r²SCAN predicts that near-interfacial V_O defect with one F atom added, a-SiO2 on a-InGaZnO4, model #2 (depth in a-SiO2 = 0.4 Å, relative to interface 1) (remark: one site in one model; includes a wider rearrangement of the stack; not checked against measurements) has a F binding energy at fixed charge state q = +1 (free-atom reference, positive = bound) of 6.90 eV, a F binding energy at fixed charge state q = 0 (free-atom reference, positive = bound) of 3.80 eV, an energy required to remove the F atom to a free atom, with the Fermi level at the VBM of amorphous InGaZnO4 of 6.05 eV, an energy required to remove the F atom to a free atom, with the Fermi level at midgap of amorphous InGaZnO4 of 6.78 eV and a fluorine binding energy (positive when bound, relative to the free atom) for E_F at the bottom of the conduction band of amorphous InGaZnO4 of 6.02 eV.